Simulation summary

| crystal | theory | remark | result |
|---|---|---|---|
| Al(CH$_2$CHCH$_2$)(CH$_3$)$_2$* on Al-terminated NiAl(100) | r²SCAN+rVV10//rev-vdW-DF2 | the same calculation in rev-vdW-DF2 missed its lab check on binding energies | harmonic ΔG$_{ads}$ at 200 °C, 10 Pa -1.33 eV; harmonic ΔG$_{ads}$ at 300 °C, 10 Pa -1.02 eV; harmonic ΔG$_{ads}$ at 400 °C, 10 Pa -0.71 eV |
| the gas-phase protolysis Al(CH3)2Cl + (CH3)2NNH2 → Al(CH3N(CH3)NH)(CH3)Cl + CH4 | PBE0-D3(BJ)//ωB97X-D3(BJ) | - | Δ$_r$H(298 K) -106.5 kJ mol⁻¹ |